- CoMnS$_{2}$ in R-3m: PET-OMat-S (machine-learned potential) (remark: without LO-TO splitting) highest optical phonon frequency at Γ 287 1/cm
- Al$_{2}$RhCo in P4/mmm: DFT (PBE) (remark: without LO-TO splitting) highest optical phonon frequency at Γ 410 1/cm